crystal  system  method  remark  result
β-phase Ga2O3(010) surface after hydroxylation, with areal densities of 5.8 nm⁻² for terminal OH and 5.8 nm⁻² for bridging OH  reaction O-H* + Sn(iPr)(NMe2)3 → O-Sn(iPr)(NMe2)2* + HNMe2 (first ligand exchange), cell cross-section 1.37 nm² parallel to the surface  r²SCAN+rVV10  -  Bader charge of the reacting O atom at the transition state -1.31 e; Bader charge of the reacting H atom at the transition state 0.56 e; Bader charge of the reacting Sn atom at the transition state 1.98 e; Bader charge of the reacting N atom at the transition state -1.20 e
α-cristobalite SiO2(101) with 4.9 single silanols per nm²  reaction Ta-O-H* + TiCl4 → Ta-O-TiCl3* + HCl (next cycle's ligand exchange; following O-H* + TaCl5 → O-TaCl4* + HCl and then O-TaCl4* + H2O → O-TaCl3(OH)* + HCl and then O-TaCl3(OH)* + H2O → O-TaCl2(OH)2* + HCl and then O-TaCl2(OH)2* + H2O → O-TaCl(OH)3* + HCl and then O-TaCl(OH)3* + H2O → O-Ta(OH)4* + HCl; the grafted Ta is bonded to one O and one OH of the surface), 1.63 nm² cell  r²SCAN+rVV10  charges from the smooth valence density  Bader charge of the reacting O atom at the transition state -1.20 e; Bader charge of the reacting H atom at the transition state 0.48 e; Bader charge of the reacting Ti atom at the transition state 2.13 e; Bader charge of the reacting Cl atom at the transition state -0.55 e
fluorinated anatase TiO2(101), with 5.2 terminal F and 5.2 bridging F per nm²  etch step *TiF2 + HF(g) → *TiF2-F + H (on 1 O) (HF splitting its H-F bond), 1.16 nm² cell  r²SCAN+rVV10  charges from the smooth valence density  Bader charge of the reacting O atom at the transition state -1.23 e; Bader charge of the reacting Ti atom at the transition state 2.40 e; Bader charge of the reacting F atom at the transition state -0.70 e; Bader charge of the reacting H atom at the transition state 0.69 e
bare amorphous Al2O3  ligand transfer O* + CF4 → O-CF3* + F*, which hands F to a top Al atom (originally bonded to 3 O), 1.11 nm² cell  r²SCAN+rVV10  one patch of a glass that a learned potential made  Bader charge of the reacting O atom at the transition state -1.50 e; Bader charge of the reacting Al atom at the transition state 2.58 e; Bader charge of the reacting C atom at the transition state 2.45 e; Bader charge of the reacting F atom at the transition state -0.74 e